{"formula": "SiOCH, modeled as methylated amorphous SiO2 with 2.8 Si-CH3 and 1.4 OH per nm²", "case": "reaction CHO2* + H2 → HCOOH + H* at a full inhibitor layer of HCOOH (bound by HCOOH + OH* → CHO2* + H2O; 1.4 per nm²), surface cell area 1.45 nm²", "xc": "HSE06-D3(BJ)//r2SCAN+rVV10", "remark": "r2SCAN+rVV10 missed its lab check on layers' densities and losses; one patch of a glass that a learned potential made; the slab may have a lower form", "activation energy E_a referenced to the adsorbed state [eV]": 1.82, "TS energy relative to separated reactants [eV]": 1.72, "reaction energy with the products still adsorbed, referenced to the separated reactants [eV]": 0.59, "reaction energy between isolated reactants and isolated products [eV]": 0.89, "gaseous product desorption energy [eV]": 0.30}
{"formula": "amorphous Si3N4 with 4.3 NH2 and 4.3 NH per nm²", "case": "reaction NH2* + nPrCOOH → C4H7O2* + NH3 (nPrCOOH = butanoic acid), 1.16 nm² cell", "xc": "optB88-vdW//r2SCAN+rVV10", "remark": "r2SCAN+rVV10 missed its lab check on barriers; its edge-sharing tetrahedra may be unusually reactive; one patch of a glass that a learned potential made; the slab has a lower form", "activation energy E_a referenced to the adsorbed state [eV]": 0.88, "TS energy relative to separated reactants [eV]": -0.30}
{"formula": "H-covered 4H-SiC(0001)", "case": "reaction CH4(g) + H* → CH3* + H2(g) (exchange with a surface group; the two bonds swap partners) at a surface Si atom, 0.98 nm² cell", "xc": "rev-vdW-DF2//r2SCAN+rVV10", "remark": "not checked against measurements", "E_a (relative to the adsorbed state) [eV]": 3.30, "transition state energy with respect to the isolated reactants [eV]": 3.21, "reverse barrier from the adsorbed products [eV]": 3.09, "overall energy barrier including desorption (largest rise from any state to a later one) [eV]": 3.30}
{"formula": "clean Si0.5Ge0.5(100)-p(2×2) with buckled dimers", "case": "reaction Ge2H6 → GeH2(GeH3)* + H*, surface cell area 1.22 nm²", "xc": "HSE06-D3(BJ)//r2SCAN+rVV10", "remark": "r2SCAN+rVV10 missed its lab check on barriers; a lower path may exist; one random arrangement of the alloy", "activation energy E_a referenced to the adsorbed state [eV]": 0.36, "TS energy relative to separated reactants [eV]": -0.54}